Computed values

Ba2SrCaTe4 (P2/m, no. 10) | r2SCAN+rVV10 (remark: doubtful: it includes the strain energy of another functional's geometry) | energy of mixing from BaSrTe2 and BaCaTe2 in the R-3m structure: 5.128 meV/atom
Ba4Sr3CaTe8 (R-3m, no. 166) | HSE06 hybrid DFT (remark: doubtful: it includes the strain energy of another functional's geometry) | energy of mixing from BaSrTe2 and BaCaTe2 in the R-3m structure: 3.473 meV/atom